Calculated properties

AgCd (space group Pm-3m) by PBEsol -> a 3.307 Å, mass per unit volume 10.12 g/cm³, mean nearest-neighbour (NN) spacing 2.864 Å, shortest bond length from Ag to its first coordination sphere 2.864 Å, largest Ag–ligand distance in the first coordination shell 2.864 Å; vs measured: a = 3.332 Å (cP2, 293 K)